First-principles data

Ba-Ag-Ga compound Ba2Ag5Ga4 (#69) / r2SCAN / unscreened Drude ħω_p 3.56 eV / minimum unscreened ħω_p over polarizations 3.36 eV / energy of the lowest-lying plasmon 9.23 eV / −ε_1/ε_2 at 633 nm 0.52 / absorptance averaged over the solar spectrum in the opaque limit 37 % / light transmittance τ_v of a 10 nm layer 30 %
Zr6C4Sb (#63) / r2SCAN / unscreened Drude ħω_p 2.55 eV / minimum unscreened ħω_p over polarizations 1.68 eV / energy of the lowest-lying plasmon 19.00 eV / absorptance averaged over the solar spectrum in the opaque limit 51 % / light transmittance τ_v of a 10 nm layer 29 % / hyperbolic bandwidth 0.00 eV
Th3PaSe4 (I4/mmm) / r²SCAN+rVV10 / unscreened Drude ħω_p 3.55 eV / minimum unscreened ħω_p over polarizations 3.37 eV / energy of the lowest-lying plasmon 13.41 eV / −ε_1/ε_2 at 633 nm 1.3 / absorptance averaged over the solar spectrum in the opaque limit 35 % / light transmittance τ_v of a 10 nm layer 53 %
Ca-La-Ag compound CaLaAg4 (#44) / r2SCAN / unscreened Drude ħω_p 3.91 eV / minimum unscreened ħω_p over polarizations 3.41 eV / energy of the lowest-lying plasmon 9.58 eV / −ε_1/ε_2 at 633 nm 0.82 / absorptance averaged over the solar spectrum in the opaque limit 35 % / light transmittance τ_v of a 10 nm layer 40 %
Th-Rh compound ThRh3 (#221) / r2SCAN / unscreened Drude ħω_p 5.79 eV / energy of the lowest-lying plasmon 2.61 eV / width of the transparency window above the plasmon 0.00 eV / −ε_1/ε_2 at 633 nm 0.88 / absorptance averaged over the solar spectrum in the opaque limit 37 % / light transmittance τ_v of a 10 nm layer 38 %
magnesium gold germanide (Mg2AuGe) (#123) / r2SCAN / unscreened Drude ħω_p 9.19 eV / minimum unscreened ħω_p over polarizations 8.10 eV / energy of the lowest-lying plasmon 13.44 eV / −ε_1/ε_2 at 633 nm 4.0 / absorptance averaged over the solar spectrum in the opaque limit 13 % / light transmittance τ_v of a 10 nm layer 35 %
Zr-Pd-Al compound ZrPdAl5 (#123) / r2SCAN / unscreened Drude ħω_p 4.90 eV / minimum unscreened ħω_p over polarizations 3.25 eV / energy of the lowest-lying plasmon 16.34 eV / absorptance averaged over the solar spectrum in the opaque limit 43 % / light transmittance τ_v of a 10 nm layer 24 % / hyperbolic bandwidth 0.00 eV
calcium palladium silver germanide (CaPdAgGe2) (#119) / r2SCAN / unscreened Drude ħω_p 5.49 eV / minimum unscreened ħω_p over polarizations 4.90 eV / energy of the lowest-lying plasmon 13.62 eV / −ε_1/ε_2 at 633 nm 0.40 / absorptance averaged over the solar spectrum in the opaque limit 41 % / light transmittance τ_v of a 10 nm layer 49 %
SrPt2SbAs (#129) / r2SCAN / unscreened Drude ħω_p 4.19 eV / minimum unscreened ħω_p over polarizations 2.27 eV / energy of the lowest-lying plasmon 14.86 eV / −ε_1/ε_2 at 633 nm 0.49 / absorptance averaged over the solar spectrum in the opaque limit 42 % / light transmittance τ_v of a 10 nm layer 40 %
scandium zirconium silicide (ScZrSi2) (#38) / r2SCAN / unscreened Drude ħω_p 3.38 eV / minimum unscreened ħω_p over polarizations 2.49 eV / energy of the lowest-lying plasmon 17.22 eV / absorptance averaged over the solar spectrum in the opaque limit 49 % / light transmittance τ_v of a 10 nm layer 28 % / hyperbolic bandwidth 0.00 eV
La-Ru-Ga compound La6Ru2Ga (#12) / r2SCAN / unscreened Drude ħω_p 3.11 eV / minimum unscreened ħω_p over polarizations 2.91 eV / energy of the lowest-lying plasmon 11.40 eV / absorptance averaged over the solar spectrum in the opaque limit 39 % / light transmittance τ_v of a 10 nm layer 18 % / hyperbolic bandwidth 0.00 eV
La2Ni4AuGe3 (P-4m2) / r2SCAN / unscreened Drude ħω_p 3.98 eV / minimum unscreened ħω_p over polarizations 2.72 eV / energy of the lowest-lying plasmon 14.13 eV / −ε_1/ε_2 at 633 nm 0.27 / absorptance averaged over the solar spectrum in the opaque limit 42 % / light transmittance τ_v of a 10 nm layer 31 %